Cu2ScGaO4 (P-3m1); r²SCAN; ε∞ 5.52; lattice contribution to the permittivity ε_latt 5.65; refr. index 2.35; birefringence magnitude 0.241; reflectivity below the band gap 0.162; αel 13.6 Å³ per formula unit
Ba4Mn3O7(BO3) (Amm2); HSE06; ε∞ 4.40; refr. index 2.10; birefringence magnitude 0.068; reflectivity below the band gap 0.125; αel 32.0 Å³ per formula unit
YMgInTe3 (Cmcm); r2SCAN and r2SCAN+rVV10; ε∞ 8.95; refr. index 2.99; birefringence magnitude 0.108; reflectivity below the band gap 0.249; αel 33.6 Å³ per formula unit; frequency of the highest polar LO mode 292 cm-1
LuTa7O19 (P-6c2); r²SCAN; ε∞ 5.06; lattice contribution to the permittivity ε_latt 35.6; refr. index 2.25; birefringence magnitude 0.059; reflectivity below the band gap 0.148; αel 45.5 Å³ per formula unit